First-principles data

compound; symmetry; system; theory; remark; result
wurtzite GaN; P63mc; Mg–Li complex (Mg_{Ga}–Li_{Ga}), total spin moment of 1 μB in the -2 charge state and 0 μB in the -3 charge state; r²SCAN; "the pair isn't bound at some charges; such values missed their lab check"; "reorganization energy in charge state -2, from the optimized geometry of charge state -3 0.46 eV; SHR in charge state -2, from the geometry of charge state -3 10; energy of the effective phonon mode at charge -2, 1D configuration coordinate for the -2/-3 transition 37 meV; reorganization energy in charge state -3, from the optimized geometry of charge state -2 0.66 eV; SHR in charge state -3, from the geometry of charge state -2 13; energy of the effective phonon mode at charge -3, 1D configuration coordinate for the -2/-3 transition 45 meV"
B4 ZnO; -; As-for-O substitution (As_{O}), total spin moment of 2 μB in the +1 charge state and 1 μB in the 0 charge state; DD-r2SCAN; such values missed their lab check; "reorganization energy in charge state +1, from the optimized geometry of charge state 0 0.68 eV; SHR in charge state +1, from the geometry of charge state 0 25; energy of the effective phonon mode at charge +1, 1D configuration coordinate for the +1/0 transition 22 meV; reorganization energy in charge state 0, from the optimized geometry of charge state +1 0.72 eV; SHR in charge state 0, from the geometry of charge state +1 23; energy of the effective phonon mode at charge 0, 1D configuration coordinate for the +1/0 transition 26 meV"